| Formula | Symmetry | System | Functional | Substitution energy [eV] |
|---|---|---|---|---|
| double perovskite La2MgGeO6 | - | strontium replacing lanthanum, 1-in-6 replacement | DFT (PBEsol) | 3.5 |
| In5PtCa | P4/mmm | cobalt replacing platinum, 1-in-4 replacement | PET-OMat-S (machine-learned potential) | 1.5 |